iPrOH adsorbed on Ir(111), with a quarter layer of O in fcc hollows (2×2), intact molecule, surface coverage 0.98 nm^-2
functional: vdW-DF2
remark: not checked against measurements
Ead (negative values indicate attraction to the surface): -0.78 eV

amorphous InZnO_x (In/Zn = 5/1), O atom (bonded to 3 In and 1 Zn; 3.97 Å from the defect) at an O vacancy holding one H (charge -1; as H on metal; the missing O was bonded to 3 In; nearest metals In at 1.9 Å, In at 2.0 Å, In at 2.4 Å, In at 2.7 Å and Zn at 4.0 Å)
functional: r2SCAN meta-GGA
remark: not checked against measurements; a learned potential made the glass; the structure isn't a minimum in HSE06; it may ionize in a larger cell; metals trap two of the electrons, and in HSE06 such forms are almost never as stable as charge +1; without the cell's charged background, about 0.2 eV higher per unit of positive charge; with the core hole its sign may differ
O 1s XPS binding energy shift (initial-state approximation) referenced to the mean of all O sites in the defect-free film: 0.10 eV
change in the atom's initial-state O 1s binding energy on introducing the defect: 0.20 eV